Computed values

[DFT-HSE06] h-boron nitride [P6₃/mmc], N_B-C_B complex, at the measured lattice, charge 0, spin 1/2, about C1 symmetry, nucleus: C with 3 N at 1.28 to 1.42 Å, part of the defect, 2.89 Å from the atom with the most spin: isotropic HFCC for ¹³C = 4.49 MHz, b(¹³C) (where A∥ = a + 2b) = 3.59 MHz, Voronoi spin population of the atom = 0.032 electrons, s-projected spin magnetization within the atom's PAW sphere = 0.001 electrons, p-orbital spin population in the atom's PAW sphere = 0.019 electrons